{"compound": "Si(100)-(2×1) with two H per dimer, one on each dimer atom", "system": "reaction Si-H* + RuCp2 → Si-Ru(C5H5)* + CpH (RuCp2 = bis(cyclopentadienyl)ruthenium), in-plane cell area 1.18 nm²", "method": "HSE06-D3(BJ)//r2SCAN+rVV10", "remark": "r2SCAN+rVV10 missed its lab check on barriers", "Ea from the adsorbed state [eV]": 1.84, "ETS − E(separated reactants) [eV]": 1.16}
{"compound": "gaseous LaCl3(NH3)⁺", "system": "doublet, cation of: amminetrichlorolanthanum", "method": "ωB97X-D3(BJ)", "net Hirshfeld charge on the La atom [e]": 1.02, "lowest Hirshfeld partial charge on any Cl atom [e]": -0.24, "most positive stockholder (Hirshfeld) charge of any Cl atom [e]": -0.04, "Hirshfeld charge on the NH3 ligand [e]": 0.30, "Hirshfeld spin on La": 0.01, "minimum stockholder (Hirshfeld) spin population at an individual Cl atom": 0.00}
{"compound": "Mo", "space_group": "Im-3m", "system": "step along [001] on the (110) surface, unreconstructed, one layer high, from the vicinal (320) surface with terraces 11.1 Å wide, for the Mo atom with 13 neighbours within 3.25 Å", "method": "PBEsol", "outward displacement from the bulk position normal to the vicinal surface [Å]": 0.03, "mean bond-length relaxation (d − d_bulk)/d_bulk [%]": -0.7, "occupied d-band center relative to the Fermi level [eV]": -2.90}
{"compound": "TaSi2", "space_group": "P6222", "system": "Ti impurity, rich conditions defined by equilibrium with the elemental solids or by vacancy formation energies falling to zero, other intermetallic or compound phases disregarded", "method": "RPBE on r2SCAN geometries", "remark": "not checked against measurements", "Ta-rich equilibrium activation enthalpy of interstitial diffusion, with its most stable site as the zero of energy [eV]": 5.32, "Si-rich equilibrium activation enthalpy of interstitial diffusion, with its most stable site as the zero of energy [eV]": 6.66}
{"compound": "a shorted capacitor of polar (Pca21) Hf0.5Zr0.5O2 (001) between Mo(110) electrodes", "system": "8 cation planes thick, ordered alloy, bcc Mo strained to fit the film, abrupt single-domain model, polarization counted from cubic fluorite, polarized from bottom to top, with one O vacancy between cation planes 5 and 6 from the bottom, on a site that is threefold in the bulk, one per 79 Å², neutral cell", "method": "LDA on r2SCAN+rVV10 geometries", "remark": "not checked against measurements; the defect is spread over several sites", "vacancy formation energy E_f (O2 reference at 0 K, no correction) [eV]": 6.63}
{"compound": "alpha-Al2O3", "space_group": "R-3c", "system": "diffusion of O-site C via O vacancies, path: the lowest for long-range travel, charge 0", "method": "PBEsol", "remark": "not checked against measurements", "activation energy for migration [eV]": 2.81}
{"compound": "amorphous In-Ga-Zn oxide (In:Ga:Zn = 2:1:2)", "system": "O atom (bonded to 1 In, 1 Ga and 1 Zn; 2.92 Å from the defect) at an O vacancy holding one H (charge +1; as H on metal; the missing O was bonded to 3 In and 1 Zn; nearest metals Zn at 1.8 Å, In at 2.2 Å, In at 2.4 Å, In at 2.6 Å and In at 3.2 Å)", "method": "r2SCAN", "remark": "such values missed their lab check; a learned potential made the glass", "¹⁷O QCC (C_Q) [MHz]": -3.45, "quadrupolar asymmetry": 0.64}
{"compound": "transfer of PF2 from adsorbed Ru(PF2) to the Ru(0001) surface, leaving a Ru adatom", "method": "optB88-vdW//rev-vdW-DF2", "remark": "this method puts whole depositions too far uphill", "reaction energy with each species adsorbed separately [eV]": -0.13}
{"compound": "Ga2O3 (amorphous)", "system": "Ga atom (bonded to 5 O at 1.89 to 2.04 Å) (the higher in coupling of 2 such), defect-free, melt-quenched sample 3", "method": "r2SCAN with semicore states", "remark": "such values missed their lab check; a learned potential made the glass", "nuclear quadrupole coupling constant C_Q of ⁷¹Ga [MHz]": 24.4}
{"compound": "w-Al0.67Sc0.33N with 4.17% of the anion sites occupied by C and 4.17% by O", "system": "unstressed, disorder represented by a single Al32Sc16C2N44O2 quasirandom cell", "method": "PBEsol", "ε⊥(0) relative to c at fixed strain": 10.16, "static relative permittivity εr along c at constant strain": 15.25}
{"compound": "crystalline Si3Ge (P-4m2) with 7.5×10²⁰ cm⁻³ of Al impurities at 6.25% Ge-site occupancy", "system": "atomically ordered alloy, neutral dopants on a regular lattice, r2SCAN cell of the dopant-free crystal, SOC off", "method": "HSE06 on r2SCAN geometries", "remark": "not checked against measurements", "hole Fermi energy measured down from the top of the valence band [eV]": 0.281, "conduction band minimum relative to the Fermi level [eV]": 1.123}
{"compound": "NiSi2", "space_group": "Fm-3m", "system": "freestanding [110]-oriented nanowire, 1.02 nm in diameter,, 24 atoms per unit cell, composition Ni8Si16, T = 300 K, transport along the wire axis", "method": "RPBE on rescaled r2SCAN geometries", "remark": "not checked against measurements", "ballistic conductance [G₀]": 6.01, "area-specific ballistic conductance G_bal/A [×10¹⁵ S/m²]": 0.549, "ballistic G/A as a fraction of the bulk value": 0.922, "conductivity relative to bulk at the same constant relaxation time": 0.931}
{"compound": "Ir(111) slab with a p(2×2) array of O adatoms in threefold fcc positions (¼ monolayer)", "system": "surface Ir atom (bonded to H and 9 Ir, and to Al of the adsorbate; 1.1 Å below the adsorbate-free surface's top heavy atom) beside reacted AlHMe2 (split into CH3Al (on Ir and O), H (on Ir) and CH3 (on O)), at a coverage of 0.98/nm²", "method": "r2SCAN on r2SCAN+rVV10 geometries", "remark": "other products may be lower", "ground-state q_Bader(Ir) [e]": -0.25, "final-state partial charge on Ir from Bader analysis, including the charge of the core hole [e]": -0.38}
{"compound": "CH2C(O)CHNC* fragmentation step giving CH2C(CH)O* + CN* on an Cu(111) slab", "method": "harmonic transition-state theory on rev-vdW-DF2", "remark": "this method missed its lab check on barriers", "log10 k_fwd (s⁻¹) at 200 °C": 0.8, "log10 k_fwd (s⁻¹) at 300 °C": 3.1, "log10 k_fwd (s⁻¹) at 400 °C": 4.8, "300 °C reverse rate constant per site at unit coverages, log10(k/s⁻¹)": 5.1}
{"compound": "amorphous InGaZnO4", "system": "O atom (bonded to 1 In and 2 Ga; 3.85 Å from the defect) at interstitial H (charge -1; as a hydroxyl; nearest metals Ga at 2.7 Å, In at 2.8 Å, In at 2.8 Å, Zn at 2.9 Å and In at 2.9 Å)", "method": "r2SCAN", "remark": "such values missed their lab check; a learned potential made the glass; it may ionize in a larger cell; metals trap two of the electrons, and in HSE06 such forms are almost never as stable as charge +1", "¹⁷O QCC (C_Q) [MHz]": 5.50, "quadrupolar asymmetry": 0.15}
{"compound": "heavily doped InAs (F-43m) with 3.12% substitution of In by Be ([Be] = 5.6×10²⁰ cm⁻³)", "system": "without spin-orbit coupling, r2SCAN+rVV10 cell size and shape kept as before doping, periodically spaced neutral dopants", "method": "LAK on r2SCAN geometries", "remark": "the same calculation in HSE06 missed its lab check", "computed carrier-induced bandgap shift at matched hole density (undoped host, uniform neutralising background) [eV]": 0.005, "optical band gap widening (undoped host, same hole concentration, jellium background) [eV]": 0.357, "hole optical effective mass (undoped host, same hole concentration, jellium background) [m_0]": 0.492, "unscreened plasmon energy of the undoped host at matched hole density in a homogeneous neutralizing background [eV]": 1.25}
{"compound": "a-InGaZnO (In:Ga:Zn = 1:4:1)", "system": "O atom (bonded to 1 In and 2 Ga; 3.60 Å from the defect) at interstitial H (charge -1; as H on metal; nearest metals Zn at 1.6 Å, Ga at 1.8 Å, Ga at 2.7 Å, Ga at 3.4 Å and Ga at 3.4 Å)", "method": "r2SCAN", "remark": "such values missed their lab check; a learned potential made the glass; usually not the lowest form at this charge", "¹⁷O QCC (C_Q) [MHz]": 4.04, "quadrupolar asymmetry": 0.51}
{"compound": "hydrolytic cleavage of the silicon–carbon bond in Si(CH2SiH3)(OH)2-CH2SiH3 (a molecular model for SiC or SiCO) by H3O⁺ in aqueous acid", "system": "direct mechanism with no adduct intermediate, 3 additional explicit waters, etchant concentration 1 mol/L", "method": "LC-ωPBE-D3(BJ)/SMD//B3LYP-D4", "remark": "this method missed its lab check; a lower path may exist; probably too high, as the hydronium must stay beside the bond", "effective activation Gibbs energy at 25 °C (maximum rise above the lowest preceding minimum, reactants included) [kJ mol⁻¹]": 160.7, "log10 of the reaction rate per bond in 1/s from the Eyring equation at 25 °C with 1 M etchant": -15.4}
{"compound": "single H-for-Cu substitution 1.0 Å under the terminating Al plane of θ-CuAl2(001)", "system": "H sits at the side of the vacancy, whose formation is included", "method": "RPBE on rescaled rev-vdW-DF2 geometries", "remark": "the same calculation in rev-vdW-DF2 missed its lab check on pure metals", "substitution energy (H taken from gaseous ½ H2, Cu returned to solid Cu) [eV]": 1.14, "energy of the impurity at this site relative to the same kind of site 3.5 Å deep (negative means more stable here) [eV]": -0.42}
{"compound": "the gas-phase reaction P(tBu)Cl2 → PCl2 + tBu", "method": "r2SCAN-D4//PBE0-D3(BJ)", "reaction enthalpy for bond cleavage at 298 K [kJ mol⁻¹]": 235.7}
{"compound": "Nb", "system": "J ⟂ [10-1] within the (111) surface plane, single crystal, Fuchs-Sondheimer-type diffuse surfaces with p = 0", "method": "r2SCAN + a Boltzmann size-effect model", "remark": "the phonons aren't converged", "resistivity at 295 K for a film thickness of 5 nm [μΩ·cm]": 23.2, "resistivity at 295 K for a film thickness of 10 nm [μΩ·cm]": 21.3, "resistivity at 295 K for a film thickness of 20 nm [μΩ·cm]": 20.4}
{"compound": "HfZrO4", "space_group": "Pc", "system": "interstitial N, polar orthorhombic phase, Hf and Zr in alternate (001) planes, charge +2, spin 1/2, about C1 symmetry, nucleus: O with 2 Hf at 2.14 to 2.30 Å, 2 Zr at 2.20 to 2.21 Å and 1 N at 2.36 Å, 2.36 Å from the atom with the most spin", "method": "HSE06", "¹⁷O HFC principal value Aii (lowest in magnitude) [MHz]": -7.57, "intermediate-magnitude principal value of the ¹⁷O hyperfine tensor [MHz]": -7.66, "oxygen-17 hyperfine interaction tensor eigenvalue farthest from zero [MHz]": -25.6, "core spin-polarisation contribution to A_iso(¹⁷O) [MHz]": 4.61}
{"compound": "m-HfO2 (001) slab in vacuum (P21/c, 2 cation layers)", "system": "2 H2O adsorbed on each surface per 26 Å² cell", "method": "one-shot HSE06 on r2SCAN+rVV10 orbitals and geometries", "remark": "the same calculation in r2SCAN+rVV10 missed its lab check", "γ_surf (mean of both faces, relative to the crystal and free H2O at 0 K) [J/m2]": 0.0, "average adsorption energy E_ads per H2O molecule, referenced to the clean slab (negative if favourable) [eV]": -1.499}
{"compound": "a regular Si-Si bond near the interface of SiO2 on Si(001) (model 3)", "system": "1.6 Å into the Si from interface 1, total charge 0, reaction: Si-Si + H2O → Si-OH + H-Si", "method": "r2SCAN", "remark": "one path at one site in one model; may include a change elsewhere in the stack; not checked against measurements", "barrier for the forward reaction [eV]": 2.92, "reverse activation energy [eV]": 3.22, "total-energy change from initial to final state [eV]": -0.30}
{"compound": "neutral As atom interacting with a neutral La atom in vacuum", "system": "lowest state found, referenced to the free atoms", "method": "scalar-relativistic r2SCAN", "remark": "not checked against measurements", "pair potential V(r) at r = 0.7 Å [eV]": 880.2, "pair potential V(r) at r = 0.8 Å [eV]": 528.8, "pair potential V(r) at r = 0.9 Å [eV]": 328.5, "pair potential V(r) at r = 1 Å [eV]": 213.5}
{"compound": "gas-phase ion-pair formation e⁻ + In(NEtMe)2 → In(NEtMe)⁻ + NEtMe⁺ (rearranged) + e⁻", "method": "PBE0-D3(BJ)//ωB97X-D3(BJ)", "remark": "not checked against measurements", "thermodynamic energy threshold E_thr at 0 K [eV]": 5.69}
{"compound": "H2O2 oxidation of the Ge–Ge linkage of Ge(GeH3)3-GeH3 (a molecular model of germanium) in water", "system": "oxidation in a single elementary step, 1 molar etchant, 3 more waters included explicitly", "method": "ωB97M-V/C-PCM//B3LYP-D4", "remark": "this method missed its lab check; probably too high, as this functional overestimates saddles with a long O-O bond", "Gibbs energy of the transition state relative to the separated reactants (2 Ge-O bonds form, Ge-Ge breaks, O-O breaks and H transfer, 25 °C) [kJ/mol]": 183.1}
{"compound": "W adatom on free-standing O-doped 1H-TaS2 monolayer (one upper-face S replaced by O)", "method": "rev-vdW-DF2", "remark": "the same calculation in r2SCAN+rVV10 missed its lab check", "depth of the deepest binding site below the free-atom energy (positive if bound) [eV]": 7.46, "ΔETS for atom permeation, referenced to the gas-phase atom [eV]": -4.44, "formation energy at the most stable site, referenced to bulk W [eV]": 1.28, "transition-state energy for passing through the sheet, relative to bulk W [eV]": 4.30, "energy of the most strongly bound site measured from the adatom state on the pristine sheet [eV]": -1.20, "energy relative to an adatom on the pristine sheet at the transition state for passing through [eV]": 1.83}
{"compound": "Al(C2H5)3 adsorbed on Al/Ni-terminated NiAl(110) precovered with 1.8 (Cp) per nm²", "system": "1.64 nm² cell", "method": "r2SCAN+rVV10//rev-vdW-DF2", "remark": "the same calculation in rev-vdW-DF2 missed its lab check on clean surfaces; the clean surface's cell may differ in width", "change in adsorption energy relative to the clean surface (positive = weaker binding) [eV]": 0.03}
{"compound": "Si0.5Ge0.5(100)-(2×1), with one H on each dimer atom", "system": "etch step (*Ge)2SiF2 + HF(g) → (*Ge)SiF3 + *GeH (HF breaking the Si-Ge back bond; once the site has reacted with 1 HF), at a site where one Si atom starts bonded to F at 1.60, F at 1.60, Ge at 2.37, Ge at 2.37 Å, 1.22 nm² cell", "method": "r2SCAN+rVV10", "remark": "one random arrangement of the alloy", "difference in zero-point energy between the transition state and the adsorbed state (TS minus adsorbed) [eV]": -0.14, "difference in zero-point vibrational energy between the transition state and the separated reactants [eV]": -0.07, "zero-point vibrational energy correction to the adsorption energy before reaction [eV]": 0.06, "zero-point energy correction to the reaction energy, from separated reactants to product [eV]": 0.02}
{"compound": "gaseous CClBr2I", "system": "name: dibromochloroiodomethane", "method": "B2GP-PLYP-D3(BJ)//ωB97X-D3(BJ)", "remark": "not checked against measurements", "EA_v [eV]": 0.89, "EA (adiabatic) [eV]": 1.79, "first VDE of the corresponding monoanion [eV]": 2.67}
{"compound": "Hf0.5Zr0.5O2:(In,Ta) in the polar Pca2₁ phase, on 6.25% and 6.25% of cation sites respectively", "system": "fully relaxed at zero stress, one Hf14Zr14In2Ta2O64 special quasirandom structure, uniform switching path that exchanges the polar and spacer layers", "method": "r2SCAN+rVV10", "remark": "not checked against measurements", "energy difference between the reversed and initial states at fixed dopant positions [meV per formula unit]": 0.5, "spontaneous polarisation along c, taken as half the switched charge [μC/cm²]": 53.7}